Calculated properties

According to r2SCAN meta-GGA, tetragonal BeCu3 (space group No. 123) has a net magnetic moment of 0.00 μB per atom. At the r2SCAN+rVV10 level, tetragonal Cd4Y (space group No. 87) shows a net magnetic moment of 0.00 μB per atom. According to r2SCAN meta-GGA, orthorhombic Y3LuN4 (space group No. 65) has a net magnetic moment of 0.00 μB per atom. At the r2SCAN meta-GGA level, MnGaAl (space group P4/nmm) shows a net magnetic moment of 0.00 μB per atom. According to r2SCAN+rVV10, tetragonal In2TeSe2 (space group No. 109) has a net magnetic moment of 0.00 μB per atom. At the r2SCAN meta-GGA level, tetragonal Nb4Sr3Li2O13 (space group No. 139) shows a net magnetic moment of 0.00 μB per atom. At the r2SCAN meta-GGA level, rhombohedral In2Zr5C3 (space group No. 166) shows a net magnetic moment of 0.00 μB per atom. At the HSEsol level, spinel Sc2ZnO4 shows a net magnetic moment of 0.00 μB per atom. At the r2SCAN+rVV10 level, monoclinic In2Cu2Te3S (space group No. 5) shows a net magnetic moment of 0.00 μB per atom. At the r2SCAN meta-GGA level, Y2Rh3Ge (space group R-3m) shows a net magnetic moment of 0.00 μB per atom. According to DFT (PBEsol), Co5SiB2 (space group I4/mcm) (remark: the magnetic order is undecided) has a net magnetic moment of 0.00 μB per atom. At the r2SCAN meta-GGA level, Zr4CuO2 (space group Cmcm) shows a net magnetic moment of 0.00 μB per atom. According to r2SCAN meta-GGA, tetragonal Pb4RhRb (space group No. 140) has a net magnetic moment of 0.00 μB per atom. According to r2SCAN+rVV10, orthorhombic GaNd2Se (space group No. 63) (remark: 4f moments left out) has a net magnetic moment of 0.00 μB per atom. According to r2SCAN meta-GGA, tetragonal SnRb (space group No. 142) has a net magnetic moment of 0.00 μB per atom. At the r2SCAN+rVV10 level, trigonal La3TeS2 (space group No. 164) shows a net magnetic moment of 0.00 μB per atom. According to r2SCANh, monoclinic Au(NO2)(NO3)4 (nitronium tetranitratoaurate) (space group No. 14) has a net magnetic moment of 0.00 μB per atom. According to r2SCAN meta-GGA, Ni2GaAl2 (space group P-3m1) has a net magnetic moment of 0.00 μB per atom. According to r2SCAN+rVV10, NdScSe3 (space group Pnma) (remark: 4f moments left out) has a net magnetic moment of 0.00 μB per atom. At the r2SCAN+U level, monoclinic Sn2Ti3Fe3Li4O16 (space group No. 8) shows a net magnetic moment of 0.00 μB per atom. According to r2SCAN meta-GGA, Sm3CuSi2 (space group Pnma) (remark: 4f moments left out) has a net magnetic moment of 0.29 μB per atom. According to r2SCAN+rVV10, rhombohedral OsAg6Cl12 (space group No. 148) has a net magnetic moment of 0.11 μB per atom. At the r2SCAN meta-GGA level, orthorhombic NiPuC2 (space group No. 38) shows a net magnetic moment of 0.00 μB per atom. According to r2SCAN+U, triclinic W2MnYO8 (space group No. 2) has a net magnetic moment of 0.00 μB per atom.